HSE06 hybrid DFT gives Co on Si's site in 3C-SiC (F-43m) (3C polytype, charge -2, spin 3/2, about Td symmetry, nucleus: Co with 4 C at 2.02 Å, part of the defect and with the most spin) (remark: transition-metal guests' couplings missed their lab check; the orbital term is left out, and may be large) a principal ⁵⁹Co hyperfine value (smallest in size) of -82.4 MHz, a principal ⁵⁹Co hyperfine value (middle in size) of -82.4 MHz, a principal ⁵⁹Co hyperfine value (largest in size) of -82.4 MHz and a core-polarization part of the isotropic ⁵⁹Co hyperfine coupling of -194 MHz.